Computed values

When Zr8Ir5RhCo2 (Cm, #8) is calculated with r2SCAN, the average distance d_avg from Rh to the 11 nearest atoms is 2.890 angstrom and the average distance d_avg from Ir to the 11 nearest atoms is 2.874 angstrom.